Relaxed structures from a DFT study of CH2CCH adsorbed on Al-terminated NiAl(100)

They can include metastable forms and reference structures, such as a clean host or a free molecule. Learned potentials proposed many of the starting structures, and made any amorphous part.

A slab (Al48C3H3Ni36), relaxed in rev-vdW-DF2 with the first 48 atoms held:
90
Lattice="10.3862 0 0 -3.9947 9.5872 0 0 0 25" pbc="T T F"
Al 1.997 0.4 6
Al 5.992 1.198 6
Al -0.399 1.997 6
Al 3.595 2.796 6
Al 7.59 3.595 6
Al 1.198 4.394 6
Al 5.193 5.193 6
Al -1.198 5.992 6
Al 2.796 6.791 6
Al 6.791 7.59 6
Al 0.399 8.389 6
Al 4.394 9.188 6
Ni 0 0 7.44
Ni 3.995 0.799 7.44
Ni 7.989 1.598 7.44
Ni 1.598 2.397 7.44
Ni 5.593 3.196 7.44
Ni -0.799 3.995 7.44
Ni 3.196 4.794 7.44
Ni 7.19 5.593 7.44
Ni 0.799 6.392 7.44
Ni 4.794 7.19 7.44
Ni -1.598 7.989 7.44
Ni 2.397 8.788 7.44
Al 1.997 0.4 8.881
Al 5.992 1.198 8.881
Al -0.399 1.997 8.881
Al 3.595 2.796 8.881
Al 7.59 3.595 8.881
Al 1.198 4.394 8.881
Al 5.193 5.193 8.881
Al -1.198 5.992 8.881
Al 2.796 6.791 8.881
Al 6.791 7.59 8.881
Al 0.399 8.389 8.881
Al 4.394 9.188 8.881
Ni 0 0 10.321
Ni 3.995 0.799 10.321
Ni 7.989 1.598 10.321
Ni 1.598 2.397 10.321
Ni 5.593 3.196 10.321
Ni -0.799 3.995 10.321
Ni 3.196 4.794 10.321
Ni 7.19 5.593 10.321
Ni 0.799 6.392 10.321
Ni 4.794 7.19 10.321
Ni -1.598 7.989 10.321
Ni 2.397 8.788 10.321
Al 2.014 0.383 11.771
Al 6.025 1.212 11.776
Al -0.389 1.99 11.767
Al 3.627 2.798 11.783
Al 7.553 3.594 11.767
Al 1.22 4.392 11.769
Al 5.165 5.187 11.792
Al -1.208 6.025 11.754
Al 2.766 6.763 11.776
Al 6.774 7.61 11.773
Al 0.401 8.358 11.771
Al 4.399 9.217 11.774
Ni -0.831 4.032 13.041
Ni 4.083 0.759 13.19
Ni 1.619 2.377 13.176
Ni 7.182 5.606 13.22
Ni 4.719 7.227 13.181
Ni 2.398 8.768 13.219
Ni 0.034 0.042 13.313
Ni 8.069 1.681 13.31
Ni 0.748 6.292 13.341
Ni -1.627 7.991 13.283
Ni 5.607 3.216 13.358
Ni 3.162 4.74 13.358
Al 2.078 0.408 14.625
Al 6.05 1.184 14.61
Al 3.59 2.713 14.632
Al 5.187 5.256 14.624
Al 2.767 6.78 14.619
Al 6.715 7.593 14.588
Al 0.415 8.367 14.598
Al 4.379 9.205 14.603
Al -0.327 1.989 14.705
Al 7.638 3.648 14.682
Al 1.115 4.282 14.676
Al -1.253 6.024 14.665
C -0.156 3.425 16.101
C -1.389 4.223 16.115
C -1.474 5.464 16.775
H -2.455 5.911 16.977
H 0.358 3.351 17.076
H -0.655 5.802 17.425

A slab (Al48C3H3Ni36), relaxed in rev-vdW-DF2 with the first 48 atoms held:
90
Lattice="10.3862 0 0 -3.9947 9.5872 0 0 0 25" pbc="T T F"
Al 1.997 0.4 6
Al 5.992 1.198 6
Al -0.399 1.997 6
Al 3.595 2.796 6
Al 7.59 3.595 6
Al 1.198 4.394 6
Al 5.193 5.193 6
Al -1.198 5.992 6
Al 2.796 6.791 6
Al 6.791 7.59 6
Al 0.399 8.389 6
Al 4.394 9.188 6
Ni 0 0 7.44
Ni 3.995 0.799 7.44
Ni 7.989 1.598 7.44
Ni 1.598 2.397 7.44
Ni 5.593 3.196 7.44
Ni -0.799 3.995 7.44
Ni 3.196 4.794 7.44
Ni 7.19 5.593 7.44
Ni 0.799 6.392 7.44
Ni 4.794 7.19 7.44
Ni -1.598 7.989 7.44
Ni 2.397 8.788 7.44
Al 1.997 0.4 8.881
Al 5.992 1.198 8.881
Al -0.399 1.997 8.881
Al 3.595 2.796 8.881
Al 7.59 3.595 8.881
Al 1.198 4.394 8.881
Al 5.193 5.193 8.881
Al -1.198 5.992 8.881
Al 2.796 6.791 8.881
Al 6.791 7.59 8.881
Al 0.399 8.389 8.881
Al 4.394 9.188 8.881
Ni 0 0 10.321
Ni 3.995 0.799 10.321
Ni 7.989 1.598 10.321
Ni 1.598 2.397 10.321
Ni 5.593 3.196 10.321
Ni -0.799 3.995 10.321
Ni 3.196 4.794 10.321
Ni 7.19 5.593 10.321
Ni 0.799 6.392 10.321
Ni 4.794 7.19 10.321
Ni -1.598 7.989 10.321
Ni 2.397 8.788 10.321
Al -0.407 1.979 11.745
Al 3.577 2.801 11.748
Al 7.601 3.589 11.682
Al 2.046 0.36 11.78
Al 5.992 1.163 11.768
Al 1.246 4.438 11.8
Al 5.141 5.221 11.771
Al -1.169 6.013 11.771
Al 2.755 6.819 11.845
Al 6.773 7.62 11.752
Al 4.375 9.151 11.811
Al 0.415 8.372 11.852
Ni 7.175 5.615 13.029
Ni 1.585 2.356 13.141
Ni 5.595 3.185 13.059
Ni -0.755 3.994 13.131
Ni 0.037 0.007 13.194
Ni 7.969 1.585 13.24
Ni 4.09 0.828 13.352
Ni 3.251 4.873 13.42
Ni 4.726 7.135 13.403
Ni -1.599 7.902 13.367
Ni 0.61 6.323 13.515
Ni 2.389 8.953 13.47
Al 7.645 3.61 14.344
Al 3.546 2.815 14.526
Al 2.009 0.405 14.592
Al -0.386 1.998 14.603
Al 1.179 4.287 14.642
Al 6.749 7.589 14.561
Al 5.378 5.068 14.714
Al 2.693 6.852 14.662
Al 0.366 8.413 14.696
Al 4.469 9.239 14.653
Al -1.454 5.835 14.829
Al 6.022 1.465 14.865
C 6.601 4.12 16.131
C 7.942 4.562 16.213
C 6.18 2.761 16.634
H 8.597 3.998 16.905
H 5.172 2.759 17.078
H 6.896 2.321 17.349
